CdHg3S3Se (R3m) by HSE06 → calculated Eg (direct) 0.328 eV, hole effective mass (harmonic mean over directions) 0.128 m_0
Ga4AlAsSb4 (R3m) by SevenNet-0 (machine-learned potential) → elastic modulus C44 16.00 GPa, ν (Hill average) 0.324, empirically estimated Vickers hardness 2.676 GPa, isotropic aggregate VP 3.694 km s⁻¹, shear sound speed (polycrystalline) 1.883 km s⁻¹, Debye temperature derived from elastic moduli 204.9 K